Calculated properties

## MgCl₂ in P4₂/mnm, #136, substitutional Te impurity at the Cl site, under -1% of biaxial strain in the (001) plane, 1 in 16
GGA-PBEsol results
remark: doubtful: it includes the strain energy of another functional's geometry
substitutional energy: 3.72 eV

## ordered Zr₀.₅Ti₀.₅Si₂ in F222, #22, substitutional Ta impurity at the Zr site, 1 in 6
DFT-LDA results
remark: doubtful: it includes the strain energy of another functional's geometry
substitutional energy: 0.04 eV

## RhPtO₄ in Cmmm, #65, substitutional Fe impurity at the Pt site, 1 in 4
GGA-PBE results
substitutional energy: -2.23 eV

## CdZn2O3 in P3m1, La substituting for Cd, 1 in 4
GGA-PBEsol results
remark: doubtful: it includes the strain energy of another functional's geometry
substitutional energy: -4.36 eV

## VPt₃ in Pm3̄m, #221, substitutional Ta impurity at the vanadium site, 1 in 8
MACE-MPA-0 (machine-learned potential) results
substitutional energy: -0.71 eV

## Cd₂Zn₄S₅Se in P3m1, #156, substitutional Cu impurity at the Cd site (next to 1 S and 3 Se), 1 in 6
WC results
substitutional energy: 0.86 eV

## Mg2TiGeO6 in R3, Li substituting for Mg (site 1 of 2), 1 in 8
PET-OMat-S (machine-learned potential) results
substitutional energy: 2.74 eV

## As₃P in R3̄m, #166, substitutional Si impurity at the P site, 1 in 8
PET-OMat-S (machine-learned potential) results
substitutional energy: 0.13 eV